Calculated properties

Formula; Symmetry; Theory; Result
TlSr₂CoO₅; Cmc2₁, no. 36; r2SCAN+U; "electrons per atom (filled shells, O 2p) 5.1; band centre from the valence band top (filled shells, O 2p) -1.86 eV"
PtRhSe4; P2/m; r2SCAN+rVV10; "electrons per atom (filled shells, Pt 5d) 8.4; band centre from the Fermi level (filled shells, Pt 5d) -3.94 eV; electrons per atom (filled shells, Rh 4d) 7.9; band centre from the Fermi level (filled shells, Rh 4d) -2.56 eV; electrons per atom (filled shells, Se 4p) 4.2; band centre from the Fermi level (filled shells, Se 4p) -3.45 eV"
La₂TiVO₆; P2₁/c, no. 14; r2SCAN+U; "electrons per atom (filled shells, V 3d) 3.4; band centre from the valence band top (filled shells, V 3d) -1.48 eV; electrons per atom (filled shells, O 2p) 4.9; band centre from the valence band top (filled shells, O 2p) -4.82 eV"
Fe₂RhPt₆; C2/m, no. 12; r²SCAN; "electrons per atom (filled shells, Fe 3d) 6.4; band centre from the Fermi level (filled shells, Fe 3d) -3.77 eV; electrons per atom (filled shells, Rh 4d) 8.3; band centre from the Fermi level (filled shells, Rh 4d) -2.75 eV; electrons per atom (filled shells, Pt 5d) 9.0; band centre from the Fermi level (filled shells, Pt 5d) -3.59 eV"
TmSCl; Pmmn, no. 59; r2SCAN+rVV10; "electrons per atom (filled shells, Tm 5d) 1.7; electrons per atom (filled shells, S 3p) 4.7; band centre from the valence band top (filled shells, S 3p) -1.50 eV; electrons per atom (filled shells, Cl 3p) 5.4; band centre from the valence band top (filled shells, Cl 3p) -2.55 eV"
Hf2NbFe; P4/mmm; r²SCAN; "electrons per atom (filled shells, Hf 5d) 3.0; band centre from the Fermi level (filled shells, Hf 5d) -2.02 eV; electrons per atom (filled shells, Nb 4d) 4.4; band centre from the Fermi level (filled shells, Nb 4d) -1.62 eV; electrons per atom (filled shells, Fe 3d) 6.9; band centre from the Fermi level (filled shells, Fe 3d) -1.59 eV"
C₈H₁₅F₃N₄O₄; P2₁, no. 4; r2SCAN+rVV10; "electrons per atom (filled shells, C 2p) 2.3; band centre from the valence band top (filled shells, C 2p) -5.14 eV; electrons per atom (filled shells, H 1s) 0.6; band centre from the valence band top (filled shells, H 1s) -5.78 eV; electrons per atom (filled shells, O 2p) 4.7; band centre from the valence band top (filled shells, O 2p) -2.52 eV"
Ni₅GeSb; P4/mmm, no. 123; r²SCAN; "electrons per atom (filled shells, Sb 5s) 1.6; band centre from the Fermi level (filled shells, Sb 5s) -11.18 eV; electrons per atom (filled shells, Sb 5p) 3.6; band centre from the Fermi level (filled shells, Sb 5p) -5.37 eV"
CeYbS₃; Cmcm, no. 63; r²SCAN; "electrons per atom (filled shells, S 3p) 4.6; band centre from the Fermi level (filled shells, S 3p) -2.51 eV"
KPd₂Te₃; R3̄m, no. 166; r2SCAN+rVV10; "electrons per atom (filled shells, Te 5p) 4.3; band centre from the valence band top (filled shells, Te 5p) -2.76 eV"
Sc₂GeP; Cmcm, no. 63; r²SCAN; "electrons per atom (filled shells, Sc 3d) 1.9; band centre from the Fermi level (filled shells, Sc 3d) -2.34 eV; electrons per atom (filled shells, Ge 4s) 1.4; band centre from the Fermi level (filled shells, Ge 4s) -8.91 eV; electrons per atom (filled shells, Ge 4p) 3.1; band centre from the Fermi level (filled shells, Ge 4p) -2.98 eV"
BaPt₂Ga₂; Fddd, no. 70; r²SCAN; "electrons per atom (filled shells, Ga 4p) 2.3; band centre from the Fermi level (filled shells, Ga 4p) -3.14 eV"